{"compound": "amorphous Hf40Ta35Si25 oxide", "method": "r2SCAN", "remark": "a learned potential made the glass", "DC dielectric constant": 13.9}
{"compound": "Ge-Se-Si glass (37 at.% Se and 13 at.% Si, balance Ge)", "method": "r2SCAN", "remark": "a learned potential made the glass", "DC dielectric constant": 16.1}
{"compound": "Se-As-Ge-P glass (18 at.% As, 16 at.% Ge and 7 at.% P, balance Se)", "method": "r2SCAN with HSE06's shift", "remark": "a learned potential made the glass", "RI at 1550 nm": 2.646}
{"compound": "amorphous Si70N19H11 at 2.304 g/cm³", "method": "r2SCAN with HSE06's shift", "remark": "a learned potential made the glass; this method failed a lab check: refractive index", "RI at 633 nm": 3.409}
{"compound": "zirconium silicon hafnium oxide glass (Zr0.41Si0.33Hf0.26O2)", "method": "r2SCAN", "remark": "a learned potential made the glass", "DC dielectric constant": 13.6}
{"compound": "ITO glass (Sn:In = 76:24)", "method": "r2SCAN", "remark": "a learned potential made the glass", "DC dielectric constant": 16.3}
{"compound": "amorphous Si70B30 oxynitride with 31% N", "method": "r2SCAN", "remark": "a learned potential made the glass", "DC dielectric constant": 4.78}
{"compound": "ITO glass (Sn:In = 56:44)", "method": "r2SCAN+rVV10", "remark": "a learned potential made the glass", "ρ [g/cm³]": 6.724, "Young modulus [GPa]": 127, "average coordination number of the cations": 5.85, "average bond length [Å]": 2.112, "energy of formation [eV per atom]": -1.77}
{"compound": "amorphous Al36Ge30Zr19La15 oxide", "method": "r2SCAN with HSE06's shift", "remark": "a learned potential made the glass", "calculated Tauc-plot optical bandgap [eV]": 5.28, "RI at 633 nm": 1.877}
{"compound": "amorphous Al45Ta40Si15 oxide", "method": "HSE06", "remark": "a learned potential made the glass", "calculated bandgap with tail states [eV]": 5.04}
{"compound": "Se-Ge-Te glass (35 at.% Ge and 29 at.% Te, balance Se)", "method": "r2SCAN with HSE06's shift", "remark": "a learned potential made the glass", "RI at 1550 nm": 3.331}
{"compound": "tin magnesium indium gallium oxide glass (Mg/(Sn+Mg+In+Ga) = 0.26, In/(Sn+Mg+In+Ga) = 0.18, Ga/(Sn+Mg+In+Ga) = 0.11)", "method": "r2SCAN with HSE06's shift", "remark": "a learned potential made the glass", "RI at 633 nm": 1.967}
{"compound": "amorphous Hf56La17Si17Y10 oxide", "method": "r2SCAN", "remark": "a learned potential made the glass", "DC dielectric constant": 16.6}
{"compound": "amorphous Co40Fe40Zr20", "method": "r2SCAN", "remark": "a learned potential made the glass", "ρ [g/cm³]": 7.839, "mean coordination number ⟨r⟩": 12.5, "average bond length [Å]": 2.684, "energy of formation [eV per atom]": -0.0221}
{"compound": "silicon aluminum zirconium oxide glass (Al/(Si+Al+Zr) = 0.37, Zr/(Si+Al+Zr) = 0.05)", "method": "r2SCAN with HSE06's shift", "remark": "a learned potential made the glass", "calculated Tauc-plot optical bandgap [eV]": 5.83, "RI at 633 nm": 1.576}
{"compound": "amorphous Hf95Zr5 oxide", "method": "r2SCAN", "remark": "a learned potential made the glass", "DC dielectric constant": 19.3}
{"compound": "amorphous Al72Ta28 oxide", "method": "r2SCAN with HSE06's shift", "remark": "a learned potential made the glass", "calculated Tauc-plot optical bandgap [eV]": 5.22, "RI at 633 nm": 1.817}
{"compound": "indium tin tungsten silicon oxide glass (Sn/(In+Sn+W+Si) = 0.34, W/(In+Sn+W+Si) = 0.18, Si/(In+Sn+W+Si) = 0.1)", "method": "r2SCAN with HSE06's shift", "remark": "a learned potential made the glass", "calculated Tauc-plot optical bandgap [eV]": 3.43, "RI at 633 nm": 2.008}
{"compound": "Se-Te-Si glass (26.7 at.% Te and 19 at.% Si, balance Se)", "method": "r2SCAN+D3", "remark": "a learned potential made the glass", "ΔE_f [eV per atom]": -0.182}
{"compound": "amorphous Zr57Ti23W20 oxide", "method": "r2SCAN+rVV10", "remark": "a learned potential made the glass", "ρ [g/cm³]": 5.527, "Young modulus [GPa]": 106, "average coordination number of the cations": 6.04, "average bond length [Å]": 2.041, "energy of formation [eV per atom]": -3.23}
{"compound": "Ta-Al-Ni glass (20 at.% Al and 8 at.% Ni, balance Ta)", "method": "r2SCAN", "remark": "a learned potential made the glass", "ρ [g/cm³]": 13.50, "mean coordination number ⟨r⟩": 12.4, "average bond length [Å]": 2.913, "energy of formation [eV per atom]": -0.0101}
{"compound": "HfYAlSiON glass (20.3 at.% Hf, 10.1 at.% Y, 6.9 at.% Al, 3.2 at.% Si, 33.3 at.% O and 26.2 at.% N)", "method": "r2SCAN+rVV10", "remark": "a learned potential made the glass", "ρ [g/cm³]": 7.245, "Young modulus [GPa]": 144, "average coordination number of the cations": 5.47, "average bond length [Å]": 2.125, "energy of formation [eV per atom]": -2.70}
{"compound": "SiC0.5N0.423 glass (2.328 g/cm3)", "method": "r2SCAN", "remark": "a learned potential made the glass", "DC dielectric constant": 11.4}
{"compound": "MgSiON glass (20.7 at.% Mg, 20.7 at.% Si, 51.6 at.% O and 7 at.% N)", "method": "r2SCAN", "remark": "a learned potential made the glass", "ΔE_f [eV per atom]": -2.681}